Computed values

alpha-alumina, C-for-Al substitution next to a Zn-for-Al substitution (CAl–ZnAl), charge +1, spin 1/2, about C1 symmetry, nucleus: Zn with 5 O at 1.93 to 2.14 Å, part of the defect, 1.94 Å from the atom with the most spin by DD-PBE0 on HSE06 geometries (remark: the isotropic part lacks core polarization) → isotropic hyperfine coupling constant of ⁶⁷Zn -16.9 MHz, b(⁶⁷Zn) (hyperfine convention A∥ = a + 2b) 2.51 MHz
monoclinic IGZO [P2/m], N-for-O substitution next to a N-for-O substitution (NO–NO), Ga and Zn ordered in rows, charge +2, spin 1, on the O site with 2 Ga and 2 Zn at a mean 1.99 Å and the O site with 3 In and 1 Zn at a mean 2.12 Å, about C1 symmetry, nucleus: Zn with 3 O at 1.89 to 2.02 Å and 2 N at 2.01 to 2.19 Å, 2.01 Å from the atom with the most spin by hybrid DFT (HSE06) (remark: the ground state is unsure; the isotropic part lacks core polarization) → isotropic hyperfine coupling constant of ⁶⁷Zn -12.9 MHz, b(⁶⁷Zn) (hyperfine convention A∥ = a + 2b) 2.78 MHz
wurtzite ZnO [P63mc], Re on Zn's site, charge +2, spin 3/2, about Cs symmetry, nucleus: Zn with 4 O at 1.92 to 2.09 Å, 3.06 Å from the atom with the most spin, mean of 2 alike by r2SCAN on HSE06 geometries (remark: the isotropic part lacks core polarization) → isotropic hyperfine coupling constant of ⁶⁷Zn 9.58 MHz, b(⁶⁷Zn) (hyperfine convention A∥ = a + 2b) 0.19 MHz
zinc blende Si0.5Ge0.5, Zn-for-Si substitution (ZnSi), an ordered alloy, charge -1, spin 1/2, about Cs symmetry, nucleus: Zn with 4 Ge at 2.38 to 2.50 Å, part of the defect, 2.5 Å from the atom with the most spin by DD-PBE0 on HSE06 geometries (remark: probably depends on the cell's size; the isotropic part lacks core polarization) → isotropic hyperfine coupling constant of ⁶⁷Zn -6.32 MHz, b(⁶⁷Zn) (hyperfine convention A∥ = a + 2b) 6.25 MHz
cubic gallium arsenide, Zn-for-Ga substitution next to an As vacancy defect (ZnGa–VAs), charge -1, spin 1/2, about Cs symmetry, nucleus: Zn with 3 As at 2.39 to 2.40 Å, part of the defect, 4.12 Å from the atom with the most spin by r2SCAN on HSE06 geometries (remark: this charge is never the stable one; the isotropic part lacks core polarization) → isotropic hyperfine coupling constant of ⁶⁷Zn -0.29 MHz, b(⁶⁷Zn) (hyperfine convention A∥ = a + 2b) 0.03 MHz
hexagonal La2O3 [P-3m1], Zn on La's site, charge +2, spin 3/2, about C3v symmetry, nucleus: Zn with 4 O at 2.00 to 2.06 Å, part of the defect, 3.36 Å from the atom with the most spin by PBEsol on HSE06 geometries (remark: a lower, rearranged state exists; the ground state is unsure; the isotropic part lacks core polarization) → isotropic hyperfine coupling constant of ⁶⁷Zn -2.63 MHz, b(⁶⁷Zn) (hyperfine convention A∥ = a + 2b) 0.01 MHz